Q: What does r2SCAN+rVV10 on rev-vdW-DF2 geometries give for an ordered monolayer of the phosphonic acid C8H19O3P (R-PO(OH)2 → RPO3H* + ½ H2, R = octyl) on unmodified copper (111) (remark: this kind of calculation missed its lab check)?
A: The optimal packing density among 3.64, 4.55 and 5.21 (lowest energy per molecule) is 3.64 molecules/nm².

Task: estimate the optB88-vdW on rev-vdW-DF2 geometries result for an ordered monolayer of the thiol C6H6S (R-SH → RS* + H*, R = phenyl, H* on a surface anion) on bare monoclinic HfO2(001) (remark: this kind of calculation missed its lab check; at one density or more, includes a rearrangement of the surface).
Answer: molecular surface concentration (2.53 or 3.79, whichever has the lower energy per molecule) 2.53 molecules/nm²